Ga2Al2AsP3 in Fmm2 was studied in GFN1-xTB (tight binding), where its mixing enthalpy with respect to P-4m2 GaAlP<sub>2</sub> and P-4m2 GaAlAs<sub>2</sub> equals -20.66 meV/atom.